4H-silicon carbide, chlorine–carbon defect pair (Cl_C–C_Si), 4H polytype, charge +2, spin 1/2, on the hexagonal site of Si and the quasi-cubic site of C, about Cs symmetry, nucleus: Si with 4 C at 1.88 to 1.94 Å, 3.06 Å from the atom with the most spin, mean of 2 alike
functional: PBEsol on HSE06 geometries
integrated spin magnetization in the atom's Voronoi volume: 0.021 electrons